tetragonal intermetallic TaRhRu2 in P4/mmm, tetragonal by PBEsol -> c13 238.3 GPa, c33 423.7 GPa, c44 212.1 GPa, direction-averaged Drude plasma frequency 7.080 eV, ħω_p,ab 7.080 eV, Drude plasma frequency for light polarized along c 7.081 eV
BaAlGa in P-6m2 by r2SCAN -> c13 15.90 GPa, c33 71.28 GPa, c44 25.71 GPa, direction-averaged Drude plasma frequency 2.853 eV, ħω_p,ab 3.300 eV, Drude plasma frequency for light polarized along c 1.623 eV
hexagonal CsSnAs (cesium tin arsenide) in P63mc, hexagonal by PBEsol -> c13 15.93 GPa, c33 44.52 GPa, c44 17.88 GPa, Poisson's ratio (Voigt–Reuss–Hill average) 0.250, longitudinal acoustic velocity (polycrystalline average) 3.045 km/s, transverse acoustic velocity vT in polycrystalline form 1.757 km/s
tetragonal VZr2N3 (vanadium zirconium nitride) in I4/mmm, tetragonal by PBEsol (remark: not the ground state) -> c13 109.8 GPa, c33 504.2 GPa, c44 103.9 GPa, highest spin moment of any atom 0.921 Bohr magnetons, direction-averaged Drude plasma frequency 5.991 eV, ħω_p,ab 6.963 eV
tetragonal intermetallic TaRhCoAl in P4mm, tetragonal by PBEsol -> c13 173.3 GPa, c33 336.0 GPa, c44 128.8 GPa, direction-averaged Drude plasma frequency 5.310 eV, ħω_p,ab 5.206 eV, Drude plasma frequency for light polarized along c 5.511 eV
TiWN in P3m1 by PBEsol -> c13 191.7 GPa, c33 467.8 GPa, c44 126.5 GPa, direction-averaged Drude plasma frequency 5.435 eV, ħω_p,ab 5.293 eV, Drude plasma frequency for light polarized along c 5.710 eV
TiH2 in I4/mmm, on the lattice of HfH2 by LDA -> c13 29.57 GPa, c33 113.8 GPa, c44 33.20 GPa, Poisson's ratio (Voigt–Reuss–Hill average) 0.244, longitudinal acoustic velocity (polycrystalline average) 5.922 km/s, transverse acoustic velocity vT in polycrystalline form 3.445 km/s
rhombohedral ordered InP0.5As0.5 in R-3m, rhombohedral by r2SCAN -> c13 58.46 GPa, c33 115.7 GPa, c44 45.68 GPa, Poisson's ratio (Voigt–Reuss–Hill average) 0.300, longitudinal acoustic velocity (polycrystalline average) 4.443 km/s, transverse acoustic velocity vT in polycrystalline form 2.374 km/s
α-MoB2 in P6/mmm by PBEsol -> c13 247.2 GPa, c33 410.3 GPa, c44 164.9 GPa, Poisson's ratio (Voigt–Reuss–Hill average) 0.275, longitudinal acoustic velocity (polycrystalline average) 8.516 km/s, transverse acoustic velocity vT in polycrystalline form 4.747 km/s
rhombohedral ordered Sc0.5Ga0.5YN2 in R-3m, rhombohedral by PBEsol -> c13 97.91 GPa, c33 362.8 GPa, c44 85.42 GPa, Poisson's ratio (Voigt–Reuss–Hill average) 0.299, longitudinal acoustic velocity (polycrystalline average) 7.167 km/s, transverse acoustic velocity vT in polycrystalline form 3.834 km/s
tetragonal MgHg2S3 (magnesium mercury sulfide) in I-4m2, tetragonal by PBEsol -> c13 52.65 GPa, c33 66.62 GPa, c44 24.32 GPa, Poisson's ratio (Voigt–Reuss–Hill average) 0.373, longitudinal acoustic velocity (polycrystalline average) 3.699 km/s, transverse acoustic velocity vT in polycrystalline form 1.663 km/s
rhombohedral InBPSb in R3m, rhombohedral by r2SCAN+rVV10 -> c13 36.96 GPa, c33 193.7 GPa, c44 38.69 GPa, Poisson's ratio (Voigt–Reuss–Hill average) 0.246, Vickers hardness predicted by an empirical model 7.377 GPa, longitudinal acoustic velocity (polycrystalline average) 5.221 km/s